Calculated properties

## hexagonal V7Sr3B2 [P63/mmc]
GGA-PBE results
unit-cell edge length a: 5.609 Å
unit cell dimension c: 16.31 Å